Calculated properties

Ga5AlN6 (P3m1) was studied in PBEsol, where its a equals 3.169 Å and its c-axis length equals 15.46 Å.

A sheet of BN was studied in PBE, where its a equals 2.512 Å and its thickness between the outermost atoms equals 0.000 Å.

Within PBEsol, copper substituting for manganese in rutile manganese(II) fluoride (substituted fraction x = 1/8) is found to have an a of 4.817 Å, a c-axis length of 3.253 Å, an average distance from the impurity site to the 6 nearest atoms of 2.103 Å and a ΔV$_{atom}$/V$_{atom}$ of -2.177 %.

Within PBEsol, silicon substituting for aluminum (4-fold site) in Al$_{2}$In$_{2}$Ba (Imm2, orthorhombic) (dopant: Si, 25%) is found to have an a of 4.826 Å, a lattice parameter b of 4.781 Å, a c-axis length of 11.19 Å, an average distance from the impurity site to the 4 nearest atoms of 2.776 Å and a ΔV$_{atom}$/V$_{atom}$ of -0.701 %.

L12 Pt3Zn (Pm-3m) was studied in PBEsol, where its a equals 3.875 Å. In experiments on Pt3Zn (Pm-3m), a = 3.89 Å (L1_2, stable below about 800 C).

Within PBEsol, delta′-dititanium nitride (I4$_{1}$/amd, tetragonal) is found to have an a of 4.106 Å, a c-axis length of 8.775 Å, a crystal density of 4.926 g/cc, an average nearest-neighbor distance of 2.030 Å and a shortest interatomic distance of 2.030 Å. In experiments on it, a = 4.144, c = 8.787 Å (δ'). In experiments on Ti2N (P42/mnm), the density is 4.913 g/cm³ (X-ray density).

Phosphorus substituting for oxygen in Pd$_{3}$SrO$_{4}$ (Pm$\bar{3}$n, cubic) (substituted fraction x = 1/16) was studied in r²SCAN, where its a equals 5.919 Å, its average distance from the impurity site to the 3 nearest atoms equals 2.159 Å and its ΔV$_{atom}$/V$_{atom}$ equals 3.434 %.

Within PBEsol, SnSiO$_{4}$ (Cmmm, orthorhombic) is found to have an a of 6.276 Å, a lattice parameter b of 6.437 Å and a c-axis length of 2.956 Å.

Ruthenium substituting for iron in filled skutterudite Fe$_{4}$LaSb$_{12}$ (dopant: Ru, 25%) was studied in PBEsol, where its a equals 9.108 Å, its average distance from the impurity site to the 6 nearest atoms equals 2.597 Å and its ΔV$_{atom}$/V$_{atom}$ equals 1.831 %.

Within PBE, strontium substituting for barium in tetragonal barium peroxide (I4/mmm, tetragonal) (substituted fraction x = 1/8) is found to have an a of 3.804 Å, a c-axis length of 6.912 Å, an average distance from the impurity site to the 10 nearest atoms of 2.716 Å and a ΔV$_{atom}$/V$_{atom}$ of -1.698 %.

Within rev-vdW-DF2, Ga substituting for Ge in GeBi2Te4 (R-3m) (1 in 4) is found to have an a of 4.357 Å, a c-axis length of 41.28 Å, an average distance from the impurity site to the 6 nearest atoms of 3.018 Å and a ΔV$_{atom}$/V$_{atom}$ of -0.571 %.

Within PBE+D3(BJ), Sb2Te3 (R-3m) (under -1% of biaxial strain in the (0001) plane) is found to have an a of 4.229 Å and a c-axis length of 30.55 Å. Experimentally, unstrained Sb2Te3 (tetradymite, R-3m) has a = 4.25, c = 30.3 Å (298 K).